Simulation summary

At the LDA level, infinite-layer CaCuO₂ shows a density of states N(E) averaged over approximately EF ± 0.2 eV of 0.186 states/eV per atom and an avg. Fermi velocity vF of 6.433 10⁵ m/s.
According to r2SCAN, CrPAs (C2/m) ([010], [001] shear strain component = +3%) has a density of states N(E) averaged over approximately EF ± 0.2 eV of 0.199 states/eV per atom.
According to PBE+D3(BJ), NbMoS₃Se (P3m1) (under 2 GPa pressure) has a density of states N(E) averaged over approximately EF ± 0.2 eV of 0.464 states/eV per atom.
According to GFN1-xTB (tight binding), TaSi₄C₂Ge₃ (R3m) has a density of states N(E) averaged over approximately EF ± 0.2 eV of 0.404 states/eV per atom.
According to PBEsol, Sc₂Hf₃C₄B (R3m) (in the unit cell of Sc₂Hf₃C₄N) has a density of states N(E) averaged over approximately EF ± 0.2 eV of 0.428 states/eV per atom.
According to r2SCAN, SrPtSb (P-6m2) has a density of states N(E) averaged over approximately EF ± 0.2 eV of 0.467 states/eV per atom and an avg. Fermi velocity vF of 6.496 10⁵ m/s.
According to PBE, In₂ScAlO₆ (P4/mmm) has a density of states N(E) averaged over approximately EF ± 0.2 eV of 0.375 states/eV per atom.
According to PBEsol, TiW2NbSi4 (Pmm2) (+2% uniaxial strain along [010], other dimensions held) has a density of states N(E) averaged over approximately EF ± 0.2 eV of 0.460 states/eV per atom, a strain energy per atom of 6.235 meV per atom and a uniaxial stress σ (positive in tension) of 7.148 GPa.